Simulation summary

DFT-r2SCAN predicts that potassium dihydrogen phosphate (No. 2) has a shear modulus of 15.0 GPa, a Young's modulus of 38.2 GPa, a Poisson ratio of 0.28, a density of 2.33 g/cm³, a hydrostatic bulk modulus of 27.0 GPa and a universal anisotropy index of 0.74. In the lab, KH2PO4 (I-42d) shows a Poisson's ratio of 0.23 (single crystal) and a density of 2.34 g/cm³ (single crystal, 293 K). In the lab, KH2PO4 (tetragonal, I-42d) shows a bulk modulus of 27 GPa (298 K, Reuss value from single-crystal elastic constants).
DFT-r2SCAN gives Fe17Ce2C3 (No. 166) a plasma frequency of 1.85 eV, a rms Fermi velocity of 1.59 ×10⁵ m/s, a resistivity times mean free path of 26.7 ×10⁻¹⁶ Ω m², a lowest plasma frequency of 1.80 eV, a highest plasma frequency of 1.95 eV and a resistivity times mean free path along best axis of 25.8 ×10⁻¹⁶ Ω m².
DFT-r2SCAN gives Ni9Ge2As (No. 123) a quadrupole coupling size (As) of 6.48 MHz and a highest NQR line (As) of 3.24 MHz.
r2SCAN+rVV10 shifted to the HSE06 gap predicts that AuAgY2S4 (No. 187) has a refractive index at 589 nm (across c) of 2.33 and a refractive index at 589 nm (along c) of 2.60.
DFT-r2SCAN gives Ga2Ir3La3 (No. 63) an absorption of a small sphere in water (400 to 700 nm) of 14 μm²/μm³ and an absorption of a small sphere in water (700 to 1350 nm) of 5.5 μm²/μm³.
DFT-r2SCAN predicts that Nb3Mn3C (I41md) has a mean Bader basin volume (Nb) of 15.0 Å³, a mean Bader basin volume (Mn) of 14.5 Å³ and a mean Bader basin volume (C) of 11.5 Å³.
r2SCAN+U gives Co4Ag3YO12 (No. 204) a volume of 10 Å³ per atom.
DFT-r2SCAN predicts that Ba6Si2Bi (Immm) has a plasma frequency of 1.15 eV, a rms Fermi velocity of 2.86 ×10⁵ m/s, a resistivity times mean free path of 115 ×10⁻¹⁶ Ω m², a lowest plasma frequency of 0.80 eV, a highest plasma frequency of 1.55 eV and a resistivity times mean free path along best axis of 67.0 ×10⁻¹⁶ Ω m².
DFT-r2SCAN predicts that Nb7Ta2Ti3 (No. 71) has a unscreened plasma energy of free electrons of 5.76 eV, a least unscreened plasma energy over polarisations of 4.76 eV, a lowest plasmon of 10.53 eV, a plasmonic quality −ε1/ε2 at 633 nm of 0.45, a sunlight absorbed by an opaque piece of 31 % and a daylight through a 10 nm film of 30 %.
DFT-r2SCAN predicts that Ru2O3F3 (No. 148) has a hole mass (in the ab plane) of 3.6 m_e and a hole mass (along c) of 3.8 m_e.
DFT-r2SCAN predicts that SnZnAu2 (No. 59) has an absorption of a small sphere in water (400 to 700 nm) of 12 μm²/μm³ and an absorption of a small sphere in water (700 to 1350 nm) of 3.8 μm²/μm³.
DFT-r2SCAN gives PtRb3H5 (No. 127) an electron density of states mass of 2.9 m_e, an effective density of conduction states at 300 K of 1.2e+20 per cm³, a distance to the next conduction band of 0.00 eV, a hole mass of 1.2 m_e, a hole density of states mass of 1.1 m_e and an effective density of valence states at 300 K of 3e+19 per cm³.